Relaxed structures from a DFT study of Hf at the Σ13 (510)[001] symmetric tilt grain boundary in bcc Mo

They can include metastable forms and reference structures, such as a clean host or a free molecule. Learned potentials proposed many of the starting structures, and made any amorphous part.

A slab (HfMo125), relaxed in r2SCAN with the first 18 atoms held:
126
Lattice="4.7262 8.0329 0 -4.7262 8.0329 0 0 0 38.15" pbc="T T F"
Mo -0.001 0.581 16.855
Mo -1.576 8.614 16.855
Mo 1.574 8.614 16.855
Mo -0.001 3.778 17.191
Mo -1.576 11.811 17.191
Mo 1.574 11.811 17.191
Mo -3.152 6.834 18.464
Mo -0.001 6.834 18.464
Mo 3.15 6.834 18.464
Mo -3.152 9.975 18.459
Mo -0.001 9.975 18.459
Mo 3.15 9.975 18.459
Mo -0.001 3.777 19.731
Mo -1.576 11.81 19.731
Mo 1.574 11.81 19.731
Mo -0.001 0.579 20.065
Mo -1.576 8.612 20.065
Mo 1.574 8.612 20.065
Mo -1.577 4.217 6.505
Mo 1.574 4.218 6.506
Mo -0.002 12.25 6.505
Mo -1.576 7.396 7.108
Mo 1.574 7.392 7.108
Mo -0.003 15.428 7.108
Mo -0.002 2.526 7.527
Mo -1.577 10.559 7.527
Mo 1.574 10.559 7.527
Mo -3.152 5.577 8.118
Mo -0.002 5.577 8.119
Mo 3.149 5.577 8.119
Mo -3.152 8.632 8.734
Mo -0.002 8.632 8.734
Mo 3.15 8.632 8.734
Mo -1.577 3.689 9.407
Mo 1.574 3.689 9.407
Mo -0.001 11.722 9.407
Mo -1.577 6.793 10.054
Mo 1.574 6.793 10.054
Mo -0.001 14.826 10.054
Mo -0.001 1.839 10.616
Mo -1.577 9.872 10.616
Mo 1.574 9.872 10.616
Mo -0.001 4.946 11.226
Mo -1.577 12.979 11.226
Mo 1.574 12.979 11.226
Mo -3.152 8.028 11.87
Mo -0.001 8.028 11.87
Mo 3.15 8.028 11.87
Mo -1.577 3.087 12.464
Mo 1.574 3.087 12.464
Mo -0.001 11.12 12.464
Mo -1.577 6.18 13.141
Mo 1.574 6.18 13.141
Mo -0.001 14.213 13.14
Mo -0.001 1.227 13.719
Mo -1.577 9.26 13.719
Mo 1.574 9.26 13.719
Mo -0.001 4.349 14.28
Mo -1.577 12.382 14.28
Mo 1.574 12.382 14.28
Mo -3.152 7.412 15.007
Mo -0.001 7.412 15.007
Mo 3.15 7.412 15.007
Mo -3.152 10.495 15.479
Mo -0.001 10.495 15.479
Mo 3.15 10.495 15.479
Mo -1.576 5.632 16.269
Mo 1.574 5.632 16.269
Mo -0.001 13.665 16.269
Mo -1.576 5.63 20.657
Mo 1.574 5.63 20.659
Mo -0.001 13.663 20.657
Mo -3.152 10.498 21.433
Mo -0.001 10.498 21.439
Mo 3.15 10.498 21.439
Mo -3.152 7.412 21.913
Mo -0.001 7.41 21.908
Mo 3.15 7.411 21.908
Mo -0.001 4.35 22.642
Mo -1.576 12.383 22.642
Mo 1.574 12.383 22.635
Mo 0 1.227 23.198
Mo -1.578 9.26 23.198
Mo 1.574 9.26 23.198
Mo -1.577 6.184 23.793
Mo 1.574 6.185 23.797
Mo 0 14.217 23.793
Mo -1.575 3.095 24.471
Mo 1.574 3.095 24.455
Mo -0.003 11.128 24.471
Mo -0.002 8.03 25.035
Mo 3.151 8.03 25.035
Mo -3.152 8.037 25.052
Mo -0.003 4.95 25.683
Mo -1.574 12.982 25.683
Mo 1.574 12.986 25.672
Mo 0 1.851 26.293
Mo -1.578 9.884 26.293
Mo 1.574 9.89 26.302
Mo -1.579 6.794 26.904
Mo 1.574 6.807 26.915
Mo 0.001 14.827 26.904
Mo 1.574 3.701 27.529
Mo -1.58 3.696 27.553
Mo 0.002 11.729 27.553
Mo -0.002 8.652 28.11
Mo 3.15 8.652 28.11
Mo -3.152 8.657 28.176
Mo -3.152 5.536 28.74
Mo -0.004 5.567 28.741
Mo 3.153 5.567 28.741
Mo -0.014 2.482 29.403
Mo -1.564 10.514 29.403
Mo 1.575 10.483 29.45
Mo -1.566 7.409 30.008
Mo 1.575 7.427 30.047
Mo -0.012 15.442 30.009
Mo -1.564 4.376 30.634
Mo 1.575 4.376 30.601
Mo -0.013 12.409 30.634
Mo -0.096 9.246 31.044
Mo 3.243 9.249 31.043
Hf -3.152 9.346 31.428
Mo -3.152 6.121 31.626
Mo 0.009 6.069 31.645
Mo 3.14 6.068 31.645

A slab (HfMo125), relaxed in r2SCAN with the first 18 atoms held:
126
Lattice="4.7262 8.0329 0 -4.7262 8.0329 0 0 0 38.15" pbc="T T F"
Mo -0.001 0.581 16.855
Mo -1.576 8.614 16.855
Mo 1.574 8.614 16.855
Mo -0.001 3.778 17.191
Mo -1.576 11.811 17.191
Mo 1.574 11.811 17.191
Mo -3.152 6.834 18.464
Mo -0.001 6.834 18.464
Mo 3.15 6.834 18.464
Mo -3.152 9.975 18.459
Mo -0.001 9.975 18.459
Mo 3.15 9.975 18.459
Mo -0.001 3.777 19.731
Mo -1.576 11.81 19.731
Mo 1.574 11.81 19.731
Mo -0.001 0.579 20.065
Mo -1.576 8.612 20.065
Mo 1.574 8.612 20.065
Mo -1.575 4.222 6.504
Mo 1.576 4.223 6.505
Mo 0 12.255 6.505
Mo -1.574 7.4 7.107
Mo 1.576 7.397 7.107
Mo -0.001 15.432 7.107
Mo 0 2.53 7.527
Mo -1.575 10.563 7.527
Mo 1.576 10.563 7.526
Mo -3.15 5.581 8.118
Mo 0 5.581 8.118
Mo 3.151 5.581 8.118
Mo -3.15 8.635 8.733
Mo 0 8.636 8.733
Mo 3.151 8.636 8.733
Mo -1.575 3.693 9.406
Mo 1.576 3.693 9.406
Mo 0 11.726 9.406
Mo -1.575 6.796 10.054
Mo 1.576 6.796 10.054
Mo 0 14.829 10.054
Mo 0 1.842 10.616
Mo -1.575 9.875 10.616
Mo 1.576 9.875 10.616
Mo 0 4.949 11.225
Mo -1.575 12.982 11.225
Mo 1.575 12.982 11.225
Mo -3.151 8.03 11.87
Mo 0 8.03 11.87
Mo 3.151 8.03 11.87
Mo -1.575 3.089 12.463
Mo 1.575 3.089 12.464
Mo 0 11.122 12.464
Mo -1.576 6.182 13.14
Mo 1.575 6.182 13.14
Mo 0 14.215 13.14
Mo 0 1.228 13.718
Mo -1.576 9.261 13.718
Mo 1.575 9.261 13.718
Mo 0 4.35 14.279
Mo -1.576 12.383 14.279
Mo 1.575 12.383 14.279
Mo -3.151 7.413 15.007
Mo -0.001 7.412 15.007
Mo 3.15 7.413 15.007
Mo -3.151 10.496 15.478
Mo -0.001 10.496 15.479
Mo 3.15 10.496 15.478
Mo -1.576 5.632 16.268
Mo 1.574 5.632 16.268
Mo -0.001 13.665 16.268
Mo -1.576 5.63 20.658
Mo 1.575 5.63 20.658
Mo -0.001 13.665 20.656
Mo -3.152 10.5 21.438
Mo -0.001 10.501 21.439
Mo 3.151 10.5 21.438
Mo -3.151 7.415 21.913
Mo 0 7.413 21.908
Mo 3.15 7.415 21.913
Mo 0 4.354 22.642
Mo -1.575 12.386 22.64
Mo 1.575 12.386 22.64
Mo 0 1.232 23.193
Mo -1.576 9.265 23.201
Mo 1.575 9.265 23.201
Mo -1.575 6.19 23.797
Mo 1.575 6.19 23.797
Mo 0 14.222 23.797
Mo -1.575 3.102 24.462
Mo 1.576 3.103 24.462
Mo 0 11.136 24.466
Mo -3.149 8.035 25.043
Mo 0 8.035 25.031
Mo 3.149 8.035 25.043
Mo 0 4.962 25.689
Mo -1.575 12.989 25.681
Mo 1.576 12.989 25.681
Mo 0 1.871 26.295
Mo -1.574 9.899 26.303
Mo 1.575 9.899 26.303
Mo -1.572 6.805 26.907
Mo 1.573 6.805 26.907
Mo 0 14.844 26.916
Mo -1.576 3.714 27.535
Mo 1.577 3.714 27.535
Mo 0.001 11.747 27.547
Mo -3.15 8.658 28.116
Mo 0.001 8.656 28.096
Mo 3.151 8.658 28.117
Mo -3.153 5.563 28.742
Mo 3.154 5.563 28.742
Mo 0.001 5.565 28.803
Mo 0.001 2.464 29.433
Mo -1.581 10.523 29.427
Mo 1.583 10.523 29.427
Mo -1.586 7.455 30.002
Mo 1.588 7.455 30.002
Mo 0.001 15.488 30.045
Mo -1.596 4.365 30.6
Mo 1.598 4.365 30.6
Mo 0.001 12.433 30.636
Mo 0 9.214 31.047
Mo -3.155 9.291 31.053
Mo 3.157 9.293 31.053
Mo -3.122 6.068 31.642
Mo 3.124 6.068 31.642
Hf 0.001 6.208 31.946

A slab (HfMo125), relaxed in r2SCAN with the first 18 atoms held:
126
Lattice="4.7262 8.0329 0 -4.7262 8.0329 0 0 0 38.15" pbc="T T F"
Mo -0.001 0.581 16.855
Mo -1.576 8.614 16.855
Mo 1.574 8.614 16.855
Mo -0.001 3.778 17.191
Mo -1.576 11.811 17.191
Mo 1.574 11.811 17.191
Mo -3.152 6.834 18.464
Mo -0.001 6.834 18.464
Mo 3.15 6.834 18.464
Mo -3.152 9.975 18.459
Mo -0.001 9.975 18.459
Mo 3.15 9.975 18.459
Mo -0.001 3.777 19.731
Mo -1.576 11.81 19.731
Mo 1.574 11.81 19.731
Mo -0.001 0.579 20.065
Mo -1.576 8.612 20.065
Mo 1.574 8.612 20.065
Mo -1.576 4.218 6.505
Mo 1.575 4.218 6.505
Mo -0.001 12.251 6.505
Mo -1.577 7.394 7.108
Mo 1.575 7.395 7.108
Mo 0 15.427 7.108
Mo -0.001 2.526 7.527
Mo -1.576 10.559 7.527
Mo 1.575 10.559 7.527
Mo -3.152 5.577 8.119
Mo -0.001 5.577 8.118
Mo 3.15 5.577 8.118
Mo -3.152 8.632 8.734
Mo -0.001 8.632 8.734
Mo 3.15 8.632 8.734
Mo -1.576 3.689 9.407
Mo 1.575 3.689 9.407
Mo -0.001 11.722 9.407
Mo -1.576 6.793 10.054
Mo 1.575 6.793 10.054
Mo -0.001 14.826 10.054
Mo -0.001 1.839 10.616
Mo -1.576 9.872 10.616
Mo 1.575 9.872 10.616
Mo -0.001 4.946 11.226
Mo -1.576 12.979 11.226
Mo 1.575 12.979 11.226
Mo -3.152 8.028 11.87
Mo -0.001 8.028 11.87
Mo 3.15 8.028 11.87
Mo -1.576 3.087 12.464
Mo 1.575 3.087 12.464
Mo -0.001 11.12 12.464
Mo -1.576 6.18 13.14
Mo 1.575 6.18 13.14
Mo -0.001 14.213 13.14
Mo -0.001 1.227 13.719
Mo -1.576 9.26 13.719
Mo 1.575 9.26 13.719
Mo -0.001 4.349 14.279
Mo -1.576 12.382 14.279
Mo 1.575 12.382 14.279
Mo -3.152 7.412 15.007
Mo -0.001 7.412 15.007
Mo 3.15 7.412 15.007
Mo -3.152 10.495 15.478
Mo -0.001 10.495 15.478
Mo 3.15 10.495 15.478
Mo -1.576 5.632 16.269
Mo 1.575 5.631 16.268
Mo -0.001 13.665 16.269
Mo -1.576 5.63 20.658
Mo 1.574 5.631 20.654
Mo -0.002 13.663 20.658
Mo -3.152 10.499 21.437
Mo -0.001 10.498 21.437
Mo 3.149 10.498 21.437
Mo -3.152 7.411 21.905
Mo -0.001 7.412 21.91
Mo 3.149 7.413 21.91
Mo -0.001 4.353 22.641
Mo -1.578 12.386 22.641
Mo 1.574 12.382 22.64
Mo -0.001 1.229 23.197
Mo -1.578 9.262 23.197
Mo 1.574 9.262 23.198
Mo -1.578 6.188 23.796
Mo 1.574 6.185 23.792
Mo -0.001 14.221 23.796
Mo -1.577 3.098 24.462
Mo 1.573 3.1 24.461
Mo -0.003 11.131 24.462
Mo -3.153 8.037 25.028
Mo -0.001 8.03 25.041
Mo 3.147 8.03 25.041
Mo 0.002 4.947 25.684
Mo -1.582 12.98 25.684
Mo 1.573 12.989 25.682
Mo -0.002 1.853 26.291
Mo -1.578 9.886 26.291
Mo 1.573 9.899 26.305
Mo -1.569 6.791 26.909
Mo 1.573 6.81 26.915
Mo -0.011 14.823 26.91
Mo -1.585 3.708 27.534
Mo 0.005 11.741 27.534
Mo 1.573 3.73 27.558
Mo -3.153 8.655 28.101
Mo 0.016 8.668 28.124
Mo 3.13 8.668 28.124
Mo 0.009 5.557 28.749
Mo 3.137 5.557 28.749
Mo -3.153 5.543 28.772
Mo -0.029 2.451 29.377
Mo -1.551 10.483 29.377
Mo 1.573 10.486 29.475
Mo -1.543 7.432 29.968
Mo -0.037 15.465 29.967
Mo 1.573 7.368 30.077
Mo -1.538 4.413 30.596
Mo -0.043 12.447 30.596
Hf 1.573 4.231 30.872
Mo -0.166 9.394 31.077
Mo 3.313 9.394 31.078
Mo -3.154 8.985 31.181
Mo -0.167 6.224 31.688
Mo 3.313 6.225 31.688
Mo -3.153 6.394 31.668
